Calculated properties

crystal	symmetry	system	theory	remark	result
Br4 Mg1 Pb1	#10	two-dimensional structure, 1-layer-thick film	r²SCAN+D3(BJ)	-	hole mass (harmonic mean over directions) 0.872 m_e
Hf1 S6 Sn1 Ti1	#146	two-dimensional structure, 1-layer-thick film	MS1	-	hole mass (harmonic mean over directions) 0.327 m_e
ordered Sn₀.₇₅Si₀.₂₅O₂	#71	-	DFT-PBEsol	-	hole mass (harmonic mean over directions) 1.377 m_e; shear modulus (Hill average) 90.58 GPa; Young's modulus (Hill average) 236.8 GPa; highest zone-centre vibration of the computed cell 797.2 cm⁻¹; energy of mixing from SiO2 and SnO2 in the P42/mnm structure 85.96 meV/atom; Poisson's ratio (Hill average) 0.307
ordered Ga₀.₁₂₅Al₀.₈₇₅Sb	#25	-	DFT-PBEsol	-	hole mass (harmonic mean over directions) 0.152 m_e
As1 Na3 Sb2 Sr3	#189	-	DFT-PBEsol	-	hole mass (harmonic mean over directions) 0.215 m_e
MoSSe	R3m	sheet, 4 layers	r²SCAN+D3(BJ)	-	hole mass (harmonic mean over directions) 0.786 m_e
Sr3CoC3N3	P63/m	-	DFT-PBEsol	-	hole mass (harmonic mean over directions) 2.848 m_e
Ge2 Li4 O1 S5	#8	-	DFT (r2SCAN)	-	hole mass (harmonic mean over directions) 0.907 m_e; energy of mixing from Li2GeO3 and Li2GeS3 in the Imm2 structure 90.14 meV/atom
ordered Al₀.₇₅Ga₀.₂₅O	#5	-	DFT (r2SCAN)	doubtful	hole mass (harmonic mean over directions) 1.157 m_e
Au1 K1 S1 Se1	#87	-	DFT (r2SCAN)	-	hole mass (harmonic mean over directions) 1.893 m_e; energy of mixing from KAuSe2 and KAuS2 in the P4/mbm structure 4.261 meV/atom
Lu1 S3 Y1	#63	-	mBEEF	-	hole mass (harmonic mean over directions) 0.661 m_e
Bi2 Ca5 O2	#123	-	DFT-PBEsol	-	hole mass (harmonic mean over directions) 0.174 m_e; shear modulus (Hill average) 34.30 GPa; Young's modulus (Hill average) 85.12 GPa; elastic constant C11 89.95 GPa; elastic constant C12 54.00 GPa; elastic constant C13 25.30 GPa